Computed values

B3LYP-D4/C-PCM with no outer waters predicts that aqueous [RuO2(H2PO4)(OH)(H2O)] (trigonal bipyramidal, singlet, ligand bound by 1 phosphoryl O, protonated at phosphoryl O ×2; ligand, in any protonation state: phosphate) (remark: a closed shell was kept, though an open one is lower) has a length of the O–H bond to the most positive H atom of 0.975 Å, a vibrational zero-point energy of 223.3 kJ mol⁻¹ and a coordination number of Ru of 5.
B3LYP-D4/C-PCM with no outer waters gives Pd(C<sub>2</sub>O<sub>4</sub>)(OH)(H<sub>2</sub>O)⁻ (aq) (square planar, singlet, ligand bound by 2 carboxyl O; ligand, in any protonation state: oxalate) a length of the O–H bond to the most positive H atom of 0.973 Å, a vibrational zero-point energy of 169.3 kJ mol⁻¹ and a coordination number of Pd of 4.